Calculated properties

LaSnS3 (Pnma)
functional: DFT (r2SCAN)
average La Bader charge: 1.93 e
average Sn Bader charge: 1.33 e
average S Bader charge: -1.09 e

Gd2YN3 (P-3m1)
functional: DFT (r2SCAN)
per-atom electron population of the occupied N(2p) states: 4.1
barycentre of the filled part of the N 2p band referenced to the Fermi energy: -2.05 eV